monoclinic Al2GaO7P (space group Cm, #8); HSE06 (remark: doubtful: it includes the strain energy of another functional's geometry); ΔH_mix relative to Al3PO7 (R3m) and Ga3PO7 (R3m) 2.761 meV/atom